compound & space group & functional & softest optical mode frequency at q = 0 (negative if unstable) [cm-1] \\
\hline
trigonal ordered K₁.₅Na₁.₅Bi & P3m1 & PET-OMat-S (machine-learned potential) & 30.12 \\
monoclinic Cu₈AuNi₂ & C2/m & MACE-MPA-0 (machine-learned potential) & 92.65 \\
tetragonal FeCoScGe₂ & I-4m2 & DFT-PBEsol & 140.8 \\
cubic Rh₂ZrSc & Fm-3m & PET-OMat-S (machine-learned potential) & 111.0 \\
rhombohedral InAuPdLa & R3m & PET-MAD-S 1.6 (machine-learned potential) & 57.30 \\
tetragonal Sc₆C₂Bi₃ & I4/mmm & DFT-PBEsol & 45.45 \\
rhombohedral GaNiRh₂Sc₄ & R-3m & PET-OMat-S (machine-learned potential) & 79.00 \\
Cs2SrPb2Se4 & C2/m & DFT-PBEsol & 27.32 \\
Fe3Co3Pt2Ni2 & P4mm & SevenNet-l3i5 (machine-learned potential) & 58.73 \\
rhombohedral Co₄Ir₃ & R3m & MACE-MPA-0 (machine-learned potential) & 49.53 \\
monoclinic TiSc₅As₆ & C2/m & DFT-PBEsol & 111.1 \\
rhombohedral Cu₃Pt₃Ti₂ & R32 & EAM (force field) & 50.22 \\
tetragonal Ni₄CoRh₄ & I4/mmm & PET-OMat-S (machine-learned potential) & 122.7 \\
tetragonal Ag₈Pt & I4/mmm & EAM (force field) & 75.35 \\
tetragonal RuWTaTi & P4mm & PET-MAD-S 1.6 (machine-learned potential) & 124.6 \\
hexagonal Y₄SnC₂Bi & P-6m2 & MACE-MPA-0 (machine-learned potential) & 33.77 \\
hexagonal NbZrHf₂N₄ & P-6m2 & PET-MAD-S 1.6 (machine-learned potential) & 91.39 \\
rhombohedral Cu₂TeBr₆ & R-3 & rVV10 & 42.08 \\
monoclinic ordered Ga₀.₅Al₀.₅BP₂ & Cm & PET-OMat-S (machine-learned potential) & 102.0 \\
monoclinic ordered Ta₀.₆Nb₀.₄W & P2/m & MACE-MPA-0 (machine-learned potential) & 61.42 \\
SrFe2NAs & Cmcm & DFT-PBEsol & 134.8 \\
orthorhombic ordered Cd₀.₄Zn₀.₆S₀.₈Se₀.₂ & Imm2 & MACE-MPA-0+D3(BJ) (machine-learned potential) & 35.16 \\
In3GaAlSb5 & Imm2 & MACE-MPA-0+D3(BJ) (machine-learned potential) & 37.26 \\
Mo2S3Te & P2/m & PET-OMat-S+D3(BJ) (machine-learned potential) & 21.99 \\
tetragonal Ag₃Ti₄ & I4/mmm & PET-OMat-S (machine-learned potential) & 63.09 \\
cubic HgCs₂F₆ & Fm-3m & DFT-PBEsol & 56.47 \\
tetragonal CuPd₇As₂ & I4/mmm & PET-OMAD-S (machine-learned potential) & 73.56 \\
hexagonal Zn₂Ag₃La & P6₃/mmc & PET-OMAD-S (machine-learned potential) & 36.79 \\
LaPdSi & P63/mmc & DFT-PBEsol & 69.21 \\
orthorhombic In₄Pd₂YLa & Amm2 & DFT-PBEsol & 70.66 \\
trigonal NiCo₅Fe₆ & P-3m1 & EAM (force field) & 87.29 \\
orthorhombic Cu₃Ba₂O₅ & Cmmm & MACE-MPA-0 (machine-learned potential) & 55.21 \\